First-principles data

Q: What does r²SCAN+rVV10 give for brannerite-type ZnV2O6 (space group C2/m)?
A: The ρ is 4.51 g/cm3, the formation energy with respect to competing phases is -13 meV atom⁻¹ and the crystal binding energy relative to isolated atoms is 5.55 eV per atom.
Experiment gives ZnV2O6 (C2) a density of 4350 kg/m³.